First-principles data

PBEsol with a finer k-mesh on r²SCAN+rVV10 geometries gives a wurtzite Al0.67Sc0.33N(0001) capacitor with short-circuited Al(111) electrodes (8 cation planes thick, ordered alloy with zigzag chains of the rarer cation, fcc Al strained to fit the film, abrupt single-domain model, with 1 N removed and 1 O added for each outermost cation at its top interface, polarized toward the top interface) (remark: not checked against measurements; an electrode reconstructed; an electrode reconstructed in the reference capacitor; includes any change in the interface's reconstruction) an energy change from the stoichiometric interface (relative to N2 and O2 at 0 K, uncorrected) of -2.13 eV per N replaced.
PBEsol on r²SCAN+rVV10 geometries gives a shorted capacitor of wurtzite Al0.67Sc0.33N (0001) between Pt(111) electrodes (8 cation planes thick, ordered alloy with zigzag chains of the rarer cation, fcc Pt strained to fit the film, abrupt single-domain model, with 1/3 N removed and 1/3 O added for each outermost cation at its top interface, polarized toward the top interface) (remark: not checked against measurements; includes any change in the interface's reconstruction) an energy change from the stoichiometric interface (relative to N2 and O2 at 0 K, uncorrected) of -3.49 eV per N replaced.